DFT results

We ran LAK on r2SCAN geometries on an O atom (bonded to 4 In at 2.09 to 2.25 Å) in amorphous In-Ga-Zn oxide (In:Ga:Zn = 3:2:1) (defect-free, quenched sample 6) (remark: such values missed their lab check; a learned potential made the glass) and found that its ¹⁷O quadrupole coupling C_Q (eQV_zz/h) is -1.56 MHz.
We ran HSE06 on r2SCAN geometries on an In atom (bonded to 6 O; 3.76 Å from the defect) at an O vacancy (charge +2; the missing O was bonded to 3 In; nearest metals In at 2.1 Å, In at 2.1 Å, In at 2.7 Å, Zn at 3.0 Å and In at 3.8 Å) in In-Zn-O in the amorphous phase (In:Zn at. ratio 5:1) (remark: such values missed their lab check, which had only other elements; a learned potential made the glass) and found that its ¹¹⁵In NQCC (C_Q) is 355 MHz.
When S incorporated on the O sublattice paired with H at an interstitial site in baddeleyite-type hafnium oxide (charge 0, spin 1/2, on the O site with 3 Hf at a mean 2.08 Å, about C1 symmetry) is calculated with HSE06 hybrid DFT (remark: this charge is never the stable one), the summed spin population Σρ(H) is 0.37 electrons, the summed spin population Σρ(Hf) is 0.14 electrons, the summed spin population Σρ(O) is 0.18 electrons and the summed spin population Σρ(S) is 0.31 electrons.
We ran DFT (PBEsol) on the polar Pca2₁ phase of HfO2 with 3.12 cat.% Ca and 3.12 cat.% W (stress-free, one quasi-random Hf30CaWO64 cell) and found that its εr^S (static, mean) is 23.1, its κ along the long axis a (static, fixed strain) is 20.7, its clamped static relative permittivity along b is 25.4 and its low-frequency dielectric constant along [001], the polar axis, at constant strain is 23.3.
We ran HSE06 ΔSCF on r2SCAN geometries on a Ga atom (with a share of the trapped electrons; neighbours O at 1.87, 1.91 and 1.96 Å; nearest metal Ga at 2.66 Å; 1.73 Å from the defect) at an O vacancy (charge 0; the missing O was bonded to 1 In and 2 Ga; nearest metals Ga at 1.5 Å, Ga at 1.7 Å, In at 2.2 Å, Ga at 3.5 Å and Ga at 3.6 Å) in amorphous In-Ga oxide (In:Ga = 1:5) (remark: not checked against measurements; a learned potential made the glass) and found that its ΔBE(Ga 2p) relative to the Ga mean in the defect-free film is -0.40 eV.
When Al–N(CH3)2 bond scission in Al(N(CH3)2)3* giving Al(N(CH3)2)2* + N(CH3)2* on Al-terminated NiAl(100) is calculated with harmonic transition-state theory on rev-vdW-DF2 (remark: this method missed its lab check on barriers), the decadic logarithm of the forward rate coefficient in s⁻¹ at 200 °C is 6.6, the decadic logarithm of the forward rate coefficient in s⁻¹ at 300 °C is 7.8, the decadic logarithm of the forward rate coefficient in s⁻¹ at 400 °C is 8.6, the log10 of the site-normalized backward rate constant in s⁻¹ at unit coverages, 300 °C is 5.5 and the log10 of the reactive uptake coefficient per gas-surface collision at T = 300 °C is 0.0.
When SiMe3(NMe2) adsorbed on fluorinated MgO(111), with 13.1 bridging F per nm² (coverage 1.09 per nm², intact) is calculated with rev-vdW-DF2//r2SCAN+rVV10 (remark: not checked against measurements), the Ead (negative values indicate attraction to the surface) is -0.37 eV.
We ran RPBE ΔSCF on r2SCAN+rVV10 geometries on an O atom (bonded to H and C, and to 2 Ta of the surface) of intact adsorbed HCOOH on pristine tantalum (110) substrate (coverage 0.81 per nm²) (remark: not checked against measurements) and found that its O 1s BE shift (adsorbate-free surface WF added, ref. O bound to H and C in HCOOH gas) is -1.87 eV.
We ran PBEsol on rescaled r2SCAN geometries on decohesion at a (111) layer of arsenic atoms substituting for iridium in cubic iridium in Fm-3m, cubic (3.91 As per nm² or 1 per 4 primitive cells of the plane, neutral cell, cut between atomic planes 2.22 Å apart) (remark: the same calculation in r2SCAN missed its lab check) and found that its relaxed ΔW_sep per As atom (bulk-to-surface E_seg, negative if embrittling) is -1.65 eV and its change in relaxed work of separation ΔW_sep/W_sep,0 relative to the pure crystal is -19.5 %.
When reacted RuO4 (split into ClO2Ru (with Cl from the slab, on Si) and 2 × O (on Si)) on Cl/Si(111) (1 ML, one Cl on each top Si) (coverage 0.87 per nm²) is calculated with r2SCAN on r2SCAN+rVV10 geometries (remark: other products may be lower), the adsorbate-induced vacuum level shift relative to the adsorbate-free surface is 0.22 eV.
When Ga incorporated on the Al sublattice paired with Li incorporated on the Al sublattice in aluminum nitride (charge -1, spin 1/2, about Cs symmetry, nucleus: N with 3 Al at 1.82 to 1.85 Å and 1 Li at 1.95 Å, 3.31 Å from the atom with the most spin, mean of 2 alike) is calculated with PBEsol on HSE06 geometries, the a_iso(¹⁴N) is 2.83 MHz, the nitrogen-14 anisotropic hyperfine parameter (A∥ − a)/2 is 3.35 MHz and the N↑ − N↓ in the atom's Voronoi cell is 0.069 electrons.
We ran RPBE on rescaled r2SCAN geometries on P at an interstitial site in orthorhombic iridium monosilicide in Pnma, orthorhombic (most stable site, P taken from P2 gas) (remark: not checked against measurements; the lowest interstitial has a host atom off its site, which may take a high barrier to reach; in the undisturbed crystal it would dissolve less, bind to vacancies more strongly and perhaps move faster) and found that its solution energy without ZPE correction is 1.31 eV and its zero-point-corrected dissolution energy (zero-point term from r²SCAN) is 1.35 eV.
We ran PBEsol ΔSCF on r2SCAN+rVV10 geometries on an N atom (in C4H12N2Sn; bonded to 2 C and Sn; one of 2 alike) of the adsorbed product of the step O-H* + O-Sn(NMe2)3* → (O)2Sn(NMe2)2* + HNMe2 (earlier: Sn(NMe2)4 binds at O-H and loses NMe2 as HNMe2) on OH-terminated amorphous InGaZnO4 (6.9 OH nm⁻²) (coverage 0.86 per nm²) (remark: its lab check passed, but had no case like this; one small patch, and a learned potential made the glass; the surface is metastable, as it has a lower form; the product may have lower forms) and found that its binding energy Eb of the nitrogen 1s level with respect to the vacuum level of the surface without adsorbates (calibrated to one measured line) is 402.54 eV.
We ran r2SCAN on r2SCAN+rVV10 geometries on a surface O atom (bonded to Si, and to Zn of the adsorbate; 0.3 Å below the adsorbate-free surface's top heavy atom) beside the adsorbed product of the step O-ZnMe* + H → O-Zn(CH2)* + H2 (earlier: ZnMe2 binds at O-H and loses Me as CH4) on OH-terminated α-cristobalite SiO2(101) bearing 4.9 single Si–OH groups per square nanometer (coverage 0.61 per nm²) (remark: the product may have lower forms) and found that its Bader atomic charge q(O) in the electronic ground state is -1.47 e and its Q_Bader of O (final state, incl. core-hole charge) is -0.83 e.
When a Si atom (bonded to 3 Cl and Si, and to O of the surface) of intact adsorbed Si2Cl6 on pristine (-111) facet of m-ZrO2 (coverage 0.75 per nm²) is calculated with HSE06 ΔSCF on r2SCAN+rVV10 geometries (remark: not checked against measurements; at best metastable, as a reacted form is lower), the Si 2p3/2 core-electron binding energy shift (ΔCEBE) relative to Si bound to 3 Cl and Si in an isolated Si2Cl6 molecule is -1.58 eV.
When Pd on O's site in IrO2 in P42/mnm (rich limits set by the pure elements or spontaneous vacancies, ignoring other compounds) is calculated with RPBE on r2SCAN geometries (remark: not checked against measurements), the solution energy of Pd under Ir-rich conditions, relative to bulk Pd is 4.60 eV and the solution energy of Pd under O-rich conditions, relative to bulk Pd is 5.51 eV.
When Ti(NMe2)4 adsorbed on GaN(0001), with OH on three in four of the top Ga atoms and H2O on the rest (coverage 0.95 per nm², intact) is calculated with r2SCAN+rVV10 (remark: the slab has an unscreened polarization field; the surface is metastable, as it has a lower form; at best metastable, as a reacted form is lower in r2SCAN+rVV10), the E_def(surface) is 0.06 eV, the adsorbate distortion energy is 0.15 eV, the E_int between the deformed adsorbate and surface is -0.99 eV and the E_ads,nl (nonlocal dispersion part of the adsorption energy) is -0.61 eV.
We ran r2SCAN meta-GGA on Os incorporated on the Ti sublattice in cubic titanium nitride in Fm-3m, cubic (remark: not checked against measurements) and found that its dissolution energy of Os with elemental bulk Os and Ti as reference states is 5.96 eV.
When an ordered monolayer of the sulfonic acid C12H26O3S (R-SO3H → RSO3* + H*, R = dodecyl, H* on a surface anion) on bare rutile SnO2(110) is calculated with r2SCAN+rVV10 on rev-vdW-DF2 geometries (remark: not checked against measurements; sensitive to the slab's thickness; a small difference, which magnifies errors; at one density or more, not every molecule is bonded to the surface), the differential reaction energy per molecule from 3.11 to 4.66 molecules/nm² (negative = favorable) is -2.1 eV.
We ran DD-PBE0 on H_i in a-In-Nb-O (In:Nb = 5:1) (mean over sites) (remark: a learned potential made the glass; not checked against measurements; some of its traps are shallow in r2SCAN, and may ionise in a larger cell) and found that its total energy of the O–H configuration with two electrons trapped nearby minus that of the hydride, both at charge -1 is -0.62 eV.
When a Zn atom (bonded to 2 O at 2.07 to 2.19 Å and 1 Hf at 3.23 Å; 1.7 Å from the defect's centre; 1.9 Å into the amorphous HfO2 from the interface) at an O vacancy (charge 0; 3.1 Å into the amorphous HfO2 from the interface) in a stack of amorphous HfO2 film on amorphous InGaZn4O7 is calculated with r2SCAN ΔSCF on HSE06 geometries (remark: atoms' shifts narrowly missed their lab check; one small model of the interface; includes a wider rearrangement of the stack; includes this model's interface dipole), the Zn 2p core-level shift with respect to the mean binding energy in the interior of a-InGaZn4O7 without the defect is -0.65 eV.
We ran optB86b-vdW on r2SCAN geometries on Cr migration by the interstitial mechanism in HfB2 in P6/mmm (remark: not checked against measurements; may not be converged with the cell's size) and found that its highest saddle-point energy along the Cr diffusion path relative to bulk Cr is 11.30 eV.
When an O atom (neighbours Ga at 1.80 Å (which has 4 O), Zn at 1.90 Å (4 O), Zn at 1.93 Å (4 O)) in amorphous In-Ga-Zn oxide (In:Ga:Zn = 1:2:1) (defect-free, quenched sample 6, 1 eV broadening, energy scale calibrated to ZnO's measured peak) is calculated with LAK with a full core hole on r2SCAN geometries (remark: such values missed their lab check; a learned potential made the glass), the photon energy at which the O K-edge absorption cross section first reaches 0.25 Mb is 532.12 eV, the centre of gravity of the oxygen K-edge X-ray absorption spectrum over 528–548 eV is 538.51 eV, the E_peak (O K-edge XAS, peak 1 of 2) is 534.7 eV and the hν at the 2nd of 2 O K-edge absorption maxima is 538.0 eV.
When a shorted FeCAP made of (111)-oriented Pca21 Hf0.5Zr0.5O2 and Ru(0001) electrodes (6 cation planes thick, ordered alloy, hcp Ru strained to fit the film, abrupt single-domain model, polarization counted from cubic fluorite, with Sc in place of all the outermost cations and 1/2 O removed for each outermost cation at its top interface, polarized toward the top interface) is calculated with LDA on r2SCAN+rVV10 geometries (remark: the same calculation in HSE06 missed its lab check), the electron barrier height for polarization directed away from the interface is 1.49 eV, the conduction-band offset from the electrode Fermi level (P toward the interface) is 1.78 eV, the Schottky barrier for holes ΦBp (P away from the contact) is 2.45 eV and the p-type Schottky barrier with polarisation pointing towards the interface is 2.16 eV.